Computed values

r²SCAN+rVV10 predicts that the reaction Ge-Ge + CH3OH → Ge-OCH3 + H-Ge of one molecule with one Ge-Ge bond in GeSe (amorphous) (at one 2.52 Å bond picked for a low transition state and for a low product, with the attacked Ge bonded to 3 Se and 1 Ge, and the leaving Ge to 2 Se and 2 Ge at angles of 96°, 102° and 140° to the bond, in the product) (remark: a learned potential made the glass) has a Bader charge on the attacked Ge atom of 1.32 e, a Bader charge q(Ge) of the leaving atom of 0.86 e, a Bader effective charge of the O atom originating from the molecule of -1.19 e and an AIM charge on the hydrogen atom being transferred of -0.27 e.